Simulation summary

When SnGeSeTe (R3m) is calculated with HSE06 hybrid DFT, the calculated direct band gap is 0.373 eV.
We ran PBEsol+D3 on a two-dimensional structure of BiSSbTe2 (R3m) (2-layer slab) and found that its calculated direct band gap is 0.429 eV.